Br-loss channel forming ReO⁻ in DEA to gaseous ReOBr by r2SCAN-D4//ωB97X-D3(BJ) (remark: not checked against measurements) -> thermochemical onset at 0 K 2.85 eV
indium gallium zinc oxide (ZnInGaO4) in R3m, iron-for-indium substitution (FeIn), chemically ordered model, uncharged defect, 5 unpaired e⁻ by PBEsol -> nearest-neighbor Fe–O distance (3 O atoms) 2.04 angstrom, Fe–O bond-stretching stiffness for each of the 3 O atoms closest to Fe 1.9 eV/Å², d(Fe–O) for the 4th–5th nearest O atoms 2.12 angstrom, radial spring constant between iron and the 4th to 5th closest oxygen atoms 0.3 eV/Å², 6th shortest Fe–O interatomic distance 2.13 angstrom, bond-stretching force constant k between Fe and its 6th closest O atom 0.3 eV/Å²
adlayer of tmm on Ru(10-15), 1.35 nm² cell, tmm: trimethylenemethane by optB88-vdW//rev-vdW-DF2 (remark: a forced packing, past saturation) -> mean formation energy per adsorbate at 4.4 per nm², against CH4(g) and H2(g) 3.12 eV, mean formation energy per adsorbate at 5.2 per nm², against CH4(g) and H2(g) 3.76 eV
interface between fcc Ir(111) and CuAl(010) (space group C2/m), bottom-up sequence, lattice matching 21:2 (surface cells), largest strain 1.6%, in-plane rotation of close-packed rows 3° per successive crystal by r2SCAN (remark: this method missed its lab check; an idealized interface) -> work of adhesion of CuAl on Ir 4.23 J/m2